Computed values

crystal  symmetry  case  method  remark  result
Sm₂Cd₃Sn₃  Pmmm, No. 47  (112)-oriented surface  DFT (r2SCAN)  on (112), with the saddle 0.13 eV below the gas  barrier to splitting gaseous H2O in r2SCAN 0.00 eV
CaPtIn  Pnma  (010) surface  DFT (r2SCAN)  on (010), with the saddle 0.86 eV below the gas  barrier to splitting gaseous H2O in r2SCAN 0.00 eV
ZrTa₂N  P4/nmm, No. 129  (001)-oriented surface  DFT (r2SCAN)  on (001), with the saddle 0.50 eV below the gas  barrier to splitting gaseous H2O in r2SCAN 0.00 eV
RbMo₆Se₇  R3̄, No. 148  (101̄1)-oriented surface  DFT (r2SCAN)  on (10−11), O next to Mo, H to Se  barrier to splitting gaseous H2O in r2SCAN 0.30 eV; barrier to splitting adsorbed H2O in r2SCAN 1.10 eV; transition-state energy for splitting H2O in r2SCAN 0.3 eV; energy of H2O's fragments side by side in r2SCAN 0.26 eV
WNiB  Pnma, No. 62  (210)-oriented surface  DFT (r2SCAN)  on (210), with the saddle 0.26 eV below the gas  barrier to splitting gaseous H2O in r2SCAN 0.00 eV
Ni₂ZnSi₂  P3̄m1, No. 164  (0001)-oriented surface  DFT (r2SCAN)  on (0001), O next to Si, H to Ni  barrier to splitting gaseous H2O in r2SCAN 0.02 eV; barrier to splitting adsorbed H2O in r2SCAN 0.35 eV; transition-state energy for splitting H2O in r2SCAN 0.02 eV
Li₅In₄  P3̄m1, No. 164  (0001)-oriented surface  DFT (r2SCAN)  on (0001), with the saddle 0.24 eV below the gas  barrier to splitting gaseous H2O in r2SCAN 0.00 eV
Ni₂PtB  Pnma, No. 62  (010)-oriented surface  DFT (r2SCAN)  on (010), with the saddle 0.07 eV below the gas  barrier to splitting gaseous H2O in r2SCAN 0.00 eV
LaNi₂Si  R3̄m, No. 166  (0001)-oriented surface  the study of a molecule's splitting in DFT (r²SCAN, on a path from the gas that only a learned potential relaxed)  on the La side of (0001)  barrier to splitting gaseous H2O in r2SCAN 0.00 eV
HgTi₃N₂  P6₃/mmc, No. 194  (0001)-oriented surface  DFT (r2SCAN)  on (0001), with the saddle 0.20 eV below the gas  barrier to splitting gaseous H2O in r2SCAN 0.00 eV
Sr₂Au₆Zn₃  R3̄c, No. 167  (112̄6)-oriented surface  DFT (r2SCAN)  on (11−26), with the saddle 0.24 eV below the gas  barrier to splitting gaseous H2O in r2SCAN 0.00 eV
TaMnAl  Imma, No. 74  (121)-oriented surface  DFT (r2SCAN)  on (121), with the saddle 0.51 eV below the gas  barrier to splitting gaseous H2O in r2SCAN 0.00 eV